DFT results

orthorhombic Mg₃CdO₄ (#25); sX-LDA; calculated band gap E_g 2.41 eV
MnPt (Pmma); PBEsol+SOC; magnetic moment per atom 0.00 Bohr magnetons per atom
tetragonal Zr₂Pt₂GaSb (#122), +2.4% strain along [110], no Poisson relaxation; PBEsol (remark: doubtful); static dielectric constant 22.3
cubic HfWCu₄ (#216); HSE06 (remark: doubtful); bulk elastic modulus 153 GPa